| crystal | space group | case | functional | remark | result |
|---|---|---|---|---|---|
| monoclinic Zn₅CdO₆ | Cm | neutral V_Zn center (site 2 of 5), calculated in a cell of 24 atoms | TASK | - | total spin moment per cell 1.994 Bohr magnetons; largest on-site spin moment 0.351 Bohr magnetons |
| SrYAuSe2S | Pm | - | M08-SO | - | computed electronic band gap 3.45 eV |
| tetragonal PdRh₄Sr₂Sb₃ | P4̄m2 | neutral V_Sb center (4-fold site), calculated in a cell of 30 atoms | optB88-vdW | - | density of states within about 0.4 eV of the Fermi energy 0.684 states/eV per atom |
| orthorhombic SnAg₆Sb | Pmm2 | - | GAM | - | density of states within about 0.4 eV of the Fermi energy 0.256 states/eV per atom |
| tetragonal RuFe₂Cr₁₂ | I4/m | - | PET-OMat-S (machine-learned potential) | - | shear modulus (VRH average) 106.0 GPa; E_Hill 269.9 GPa; second-order elastic constant C11 343.9 GPa; second-order elastic constant C12 134.0 GPa; second-order elastic constant C13 123.1 GPa; second-order elastic constant C33 340.7 GPa |
| rhombohedral Mo₃Nb | R3̄m | (0001) face, 5.5 Å thin film | optB88-vdW | doubtful: it includes the strain energy of another functional's geometry | E_surf 3.14 J m-2 |
| γ-Ni₂SiO₄ | - | Hf_Ni center, 1-in-8 replacement | HISS | - | computed energy gap between occupied and unoccupied states 0.000 eV; total spin moment per cell 12 Bohr magnetons; largest on-site spin moment 1.771 Bohr magnetons |
| hexagonal CuPdCa₂P₂ | P6̄m2 | neutral Oᵢ center, calculated in a cell of 24 atoms | DFT-PBEsol | - | density of states within about 0.4 eV of the Fermi energy 0.226 states/eV per atom |
| Cd3S2Te | Fdd2 | I substituting for S (site 3 of 3), 1 in 8 | DFT-r2SCAN | - | a 8.743 angstrom; b 26.37 angstrom; lattice parameter c 12.40 angstrom; mean distance between the dopant and its 4 nearest neighbours 3.058 angstrom; relative change in volume per atom 5.150 % |
| monoclinic V₃WSe₈ | Cm | nanosheet, number of layers: 2 | HSEsol | - | magnetization M 0.25 μB per atom |
| Nb5W4Al | P4/mmm | (101) surface, 12.7 Å film | BEEF-vdW | doubtful: it includes the strain energy of another functional's geometry | E_surf 3.14 J m-2 |
| MoIr2Co | I4/mmm | - | DFT-PBEsol | - | density of states within about 0.2 eV of the Fermi energy 0.935 states/eV per atom; average electron speed at the Fermi level 3.665 10⁵ m/s; spin polarization near the Fermi level -9.10 %; shear modulus (VRH average) 174.3 GPa; E_Hill 441.5 GPa; second-order elastic constant C11 480.8 GPa |